Relaxed structures from a DFT study of TiCp2Me2 adsorbed on bare Cu(111)

They can include metastable forms and reference structures, such as a clean host or a free molecule. Learned potentials proposed many of the starting structures, and made any amorphous part.

A slab (C12Cu64H16Ti), relaxed in r2SCAN+rVV10 with the first 32 atoms held:
93
Lattice="10.07 0 0 -5.035 8.7209 0 0 0 27" pbc="T T F"
Cu 0 1.454 5
Cu 2.518 1.454 5
Cu 5.035 1.454 5
Cu 7.553 1.454 5
Cu -1.259 3.634 5
Cu 1.259 3.634 5
Cu 3.776 3.634 5
Cu 6.294 3.634 5
Cu -2.518 5.814 5
Cu 0 5.814 5
Cu 2.518 5.814 5
Cu 5.035 5.814 5
Cu -3.776 7.994 5
Cu -1.259 7.994 5
Cu 1.259 7.994 5
Cu 3.776 7.994 5
Cu 1.259 0.727 7.056
Cu 3.776 0.727 7.056
Cu 6.294 0.727 7.056
Cu 8.811 0.727 7.056
Cu 0 2.907 7.056
Cu 2.518 2.907 7.056
Cu 5.035 2.907 7.056
Cu 7.553 2.907 7.056
Cu -1.259 5.087 7.056
Cu 1.259 5.087 7.056
Cu 3.776 5.087 7.056
Cu 6.294 5.087 7.056
Cu -2.518 7.267 7.056
Cu 0 7.267 7.056
Cu 2.518 7.267 7.056
Cu 5.035 7.267 7.056
Cu 2.477 0.023 9.09
Cu 5 0.02 9.098
Cu 7.513 0.022 9.1
Cu 10.034 0.022 9.092
Cu 1.222 2.2 9.092
Cu 3.736 2.2 9.088
Cu 6.256 2.204 9.095
Cu 8.777 2.201 9.092
Cu -0.039 4.384 9.099
Cu 2.481 4.388 9.102
Cu 4.999 4.381 9.094
Cu 7.513 4.382 9.096
Cu -1.294 6.561 9.098
Cu 1.224 6.562 9.131
Cu 3.735 6.558 9.103
Cu 6.257 6.565 9.089
Cu -0.047 1.481 11.132
Cu 2.47 1.481 11.131
Cu 4.982 1.494 11.121
Cu 7.507 1.495 11.12
Cu 1.21 3.646 11.11
Cu -1.314 3.656 11.124
Cu 3.738 3.65 11.12
Cu 6.246 3.662 11.136
Cu -2.575 5.84 11.124
Cu -0.066 5.832 11.138
Cu 5.003 5.837 11.12
Cu -3.823 8.022 11.131
Cu -1.32 8.03 11.108
Cu 1.209 8.047 11.143
Cu 3.741 8.03 11.109
Cu 2.489 5.827 11.162
H 5.936 0.133 13.825
C 0.794 5.516 13.842
C 2.19 5.778 13.794
C 0.117 6.756 13.843
C 2.372 7.181 13.777
H 3.321 7.696 13.78
C 1.094 7.792 13.81
H 0.337 4.54 13.907
H 2.975 5.041 13.867
H -0.953 6.897 13.872
H 4.575 0.473 15.776
H 4.02 6.534 15.91
Ti 1.313 6.686 15.921
H 2.305 4.157 15.972
H -1.734 6.863 16.172
H 3.6 8.227 16.207
H 0.602 4.055 16.437
C 3.334 7.193 16.45
C -0.197 8.445 16.507
C 1.518 4.642 16.554
C -0.867 7.213 16.711
C 0.873 8.514 17.422
H 6.628 0.592 17.497
H 3.482 7.054 17.523
H 1.798 4.625 17.61
C -0.218 6.535 17.765
H -0.484 5.566 18.154
C 0.859 7.334 18.198
H 1.575 7.069 18.96
